Formula & Symmetry & System & Method & Remark & Result \\
\hline
LaHfIr2 & P4/mmm & - & DFT-HSE06 & - & electronic DOS in a window of about ±0.2 eV centered on the Fermi energy 0.654 states/eV per atom; mean Fermi speed 4.230 10⁵ m/s; shear modulus (VRH average) 58.76 GPa; Hill Young's modulus E$_H$ 156.1 GPa; elastic stiffness c11 226.0 GPa; elastic stiffness c12 91.30 GPa \\
monoclinic In$_6$N$_2$AsPSb$_2$ & Cm & - & DFT-r2SCAN & - & electronic DOS in a window of about ±0.4 eV centered on the Fermi energy 0.158 states/eV per atom; largest normal-mode wavenumber at the simulation cell's Brillouin-zone center 497.3 cm^-1; enthalpy of mixing ΔH$_{mix}$ from the P3m1 end members In$_3$NAsSb and In$_3$NPSb 0.372 meV atom⁻¹ \\
triclinic H$_2$InBr$_5$ & P1 & - & rVV10 & - & calculated energy band gap 2.23 eV \\
cubic CdHe$_2$TiF$_6$ & Fm$\bar{3}$m & - & HLE16 & doubtful & hole effective mass (harmonic mean over directions) 5.845 m_0 \\
monoclinic KRbAg$_2$ZrTe$_4$ & P2 & - & DFT-PBEsol & - & polycrystalline transverse sound velocity 1.397 km/s; elastic Debye temperature θ$_D$ 144.9 K \\
trigonal GaAlNP & P3m1 & - & DFT (LDA) & - & lowest ω$_{opt}$(Γ) (< 0 if imaginary) 111.3 cm^-1 \\
tetragonal AgZn$_2$BO$_4$ & I$\bar{4}$2m & - & DFT-PBEsol & - & calculated energy band gap 0.39 eV \\
tetragonal In$_2$Te$_5$ & I4/m & -3% biaxial strain in the (001) plane & DFT-r2SCAN & - & lowest ω$_{opt}$(Γ) (< 0 if imaginary) 44.74 cm^-1; average high-frequency dielectric constant 12.74; mean long-wavelength refractive index 3.570 \\
tetragonal Ir$_4$NiAu & P4/mmm & - & DFT-PBEsol & - & electronic DOS in a window of about ±0.2 eV centered on the Fermi energy 1.132 states/eV per atom; shear modulus (VRH average) 131.1 GPa; Hill Young's modulus E$_H$ 342.8 GPa; elastic stiffness c11 528.5 GPa; elastic stiffness c12 187.5 GPa; elastic stiffness c13 224.6 GPa \\
monoclinic Na$_2$SrBr$_4$ & C2/m & - & DFT-PBEsol & - & electron effective mass 0.33 m_0 \\
BaSrZnTeO6 & Cm & - & RS-DDH & - & calculated energy band gap 3.59 eV \\
rhombohedral CrPbS$_2$ & R$\bar{3}$m & - & DFT-r2SCAN & - & volume 22.0 A^3/atom \\
tetragonal AgTlI$_2$ & I4/mcm & - & DFT-r2SCAN & without LO-TO splitting & highest Γ-point phonon frequency 127 cm^-1 \\
monoclinic K$_4$H$_2$O$_2$BrCl & Pm & - & DFT-PBEsol & - & elastic Debye temperature θ$_D$ 203.7 K \\
monoclinic Mo$_3$SSe$_4$Te & Cm & - & rVV10 & - & hole effective mass (harmonic mean over directions) 1.020 m_0; shear modulus (VRH average) 29.26 GPa; Hill Young's modulus E$_H$ 72.78 GPa; Poisson's ratio from the Hill-averaged bulk and shear moduli 0.243 \\
tetragonal ordered Ga$_{0.75}$Al$_{0.25}$P & P$\bar{4}$m2 & +1.5% biaxial strain in the (001) plane & SevenNet-0 (machine-learned potential) & - & volume 21.1 A^3/atom \\